DFT results

Within r2SCAN meta-GGA, monoclinic La3Pd2Sn4 (space group C2/m) is found to have an imaginary dielectric function ε_2 (interband only) at 3 eV of 11 and an imaginary dielectric function ε_2 (interband only) at 5 eV of 8.6.
cubic YSn3 was studied in r2SCAN meta-GGA, where its imaginary dielectric function ε_2 (interband only) at 0.5 eV equals 92, its imaginary dielectric function ε_2 (interband only) at 0.75 eV equals 43, its imaginary dielectric function ε_2 (interband only) at 1 eV equals 45, its imaginary dielectric function ε_2 (interband only) at 1.25 eV equals 40, its imaginary dielectric function ε_2 (interband only) at 1.5 eV equals 33 and its imaginary dielectric function ε_2 (interband only) at 2 eV equals 24.
Within r2SCAN meta-GGA, tetragonal Sc2PtAl8 (space group P4/mmm) is found to have an imaginary dielectric function ε_2 (interband only) at 0.5 eV of 26, an imaginary dielectric function ε_2 (interband only) at 0.75 eV of 19, an imaginary dielectric function ε_2 (interband only) at 1 eV of 23, an imaginary dielectric function ε_2 (interband only) at 1.25 eV of 27, an imaginary dielectric function ε_2 (interband only) at 1.5 eV of 29 and an imaginary dielectric function ε_2 (interband only) at 2 eV of 26.
Within r2SCAN meta-GGA, orthorhombic DyCoSi (space group Pnma) is found to have an imaginary dielectric function ε_2 (interband only) at 3 eV of 14 and an imaginary dielectric function ε_2 (interband only) at 5 eV of 9.7.
monoclinic TiPd6Cu2 (space group C2/m) was studied in r2SCAN meta-GGA, where its imaginary dielectric function ε_2 (interband only) at 0.5 eV equals 84, its imaginary dielectric function ε_2 (interband only) at 0.75 eV equals 56, its imaginary dielectric function ε_2 (interband only) at 1 eV equals 54, its imaginary dielectric function ε_2 (interband only) at 1.25 eV equals 47, its imaginary dielectric function ε_2 (interband only) at 1.5 eV equals 41 and its imaginary dielectric function ε_2 (interband only) at 2 eV equals 26.
Within r2SCAN meta-GGA, orthorhombic La2RhGa5 (space group Cmcm) is found to have an imaginary dielectric function ε_2 (interband only) at 0.5 eV of 71, an imaginary dielectric function ε_2 (interband only) at 0.75 eV of 59, an imaginary dielectric function ε_2 (interband only) at 1 eV of 49, an imaginary dielectric function ε_2 (interband only) at 1.25 eV of 40, an imaginary dielectric function ε_2 (interband only) at 1.5 eV of 33 and an imaginary dielectric function ε_2 (interband only) at 2 eV of 23.
cubic TiNiRhSn (space group F-43m) was studied in r2SCAN meta-GGA, where its imaginary dielectric function ε_2 (interband only) at 3 eV equals 24 and its imaginary dielectric function ε_2 (interband only) at 5 eV equals 9.6.
Y4InSe3 (space group Cmmm) was studied in r²SCAN+rVV10, where its imaginary dielectric function ε_2 (interband only) at 3 eV equals 6.2 and its imaginary dielectric function ε_2 (interband only) at 5 eV equals 6.3.
Within r2SCAN meta-GGA, hexagonal Sc3CuAl3Si2 (space group P-62m) is found to have an imaginary dielectric function ε_2 (interband only) at 0.5 eV of 26, an imaginary dielectric function ε_2 (interband only) at 0.75 eV of 22, an imaginary dielectric function ε_2 (interband only) at 1 eV of 29, an imaginary dielectric function ε_2 (interband only) at 1.25 eV of 32, an imaginary dielectric function ε_2 (interband only) at 1.5 eV of 26 and an imaginary dielectric function ε_2 (interband only) at 2 eV of 26.
hexagonal PuIr3B2 (space group P6/mmm) was studied in r2SCAN meta-GGA, where its imaginary dielectric function ε_2 (interband only) at 0.5 eV equals 29, its imaginary dielectric function ε_2 (interband only) at 0.75 eV equals 18, its imaginary dielectric function ε_2 (interband only) at 1 eV equals 18, its imaginary dielectric function ε_2 (interband only) at 1.25 eV equals 22, its imaginary dielectric function ε_2 (interband only) at 1.5 eV equals 27 and its imaginary dielectric function ε_2 (interband only) at 2 eV equals 18.
Within r2SCAN meta-GGA, cubic MgPtAs (space group F-43m) is found to have an imaginary dielectric function ε_2 (interband only) at 0.5 eV of 4.0, an imaginary dielectric function ε_2 (interband only) at 0.75 eV of 2.1, an imaginary dielectric function ε_2 (interband only) at 1 eV of 7.1, an imaginary dielectric function ε_2 (interband only) at 1.25 eV of 13, an imaginary dielectric function ε_2 (interband only) at 1.5 eV of 9.9 and an imaginary dielectric function ε_2 (interband only) at 2 eV of 6.8.
Within r2SCAN meta-GGA, orthorhombic MoRuSi (space group Pnma) is found to have an imaginary dielectric function ε_2 (interband only) at 0.5 eV of 82, an imaginary dielectric function ε_2 (interband only) at 0.75 eV of 57, an imaginary dielectric function ε_2 (interband only) at 1 eV of 48, an imaginary dielectric function ε_2 (interband only) at 1.25 eV of 35, an imaginary dielectric function ε_2 (interband only) at 1.5 eV of 35 and an imaginary dielectric function ε_2 (interband only) at 2 eV of 38.
orthorhombic RbPdH2 (space group Cmcm) was studied in r2SCAN meta-GGA, where its imaginary dielectric function ε_2 (interband only) at 0.5 eV equals 0.00, its imaginary dielectric function ε_2 (interband only) at 0.75 eV equals 0.01, its imaginary dielectric function ε_2 (interband only) at 1 eV equals 0.01, its imaginary dielectric function ε_2 (interband only) at 1.25 eV equals 0.02, its imaginary dielectric function ε_2 (interband only) at 1.5 eV equals 0.28 and its imaginary dielectric function ε_2 (interband only) at 2 eV equals 1.6.
Within r2SCAN meta-GGA, orthorhombic Y3Cu4Sn4 (space group Immm) is found to have an imaginary dielectric function ε_2 (interband only) at 3 eV of 17 and an imaginary dielectric function ε_2 (interband only) at 5 eV of 8.9.
orthorhombic ZrCu (space group Pnma) was studied in r2SCAN meta-GGA, where its imaginary dielectric function ε_2 (interband only) at 0.5 eV equals 92, its imaginary dielectric function ε_2 (interband only) at 0.75 eV equals 47, its imaginary dielectric function ε_2 (interband only) at 1 eV equals 36, its imaginary dielectric function ε_2 (interband only) at 1.25 eV equals 29, its imaginary dielectric function ε_2 (interband only) at 1.5 eV equals 28 and its imaginary dielectric function ε_2 (interband only) at 2 eV equals 19.
orthorhombic MgAl (space group Cmcm) was studied in r2SCAN meta-GGA, where its imaginary dielectric function ε_2 (interband only) at 3 eV equals 7.3 and its imaginary dielectric function ε_2 (interband only) at 5 eV equals 1.4.